- HfO$_2$ (amorphous, 6.7 surface OH per nm²), surface Hf atom (bonded to 6 O, and to Cl of the adsorbate; 3.3 Å below the adsorbate-free surface's top heavy atom) beside intact adsorbed BCl3, adsorbed at a surface density of 0.84 × 10¹⁴ per cm²: PBEsol ΔSCF on r2SCAN+rVV10 geometries (remark: its lab check passed, but had no case like this; one small patch, and a learned potential made the glass; a bond of the surface opens; less sure for a transition metal in a compound) Hf 4f7/2 relative binding energy (substrate line set to zero) 0.34 eV